First-principles data

[MN15-L] triclinic Ac1 Al1 Li2 S1 Se2 Te1 (space group P1): m_h* (harmonic average over directions) = 0.721 m_e